DFT results

Ba2VPtO6 (space group Fm-3m, #225) by r²SCAN → largest on-site spin moment 0.420 Bohr magnetons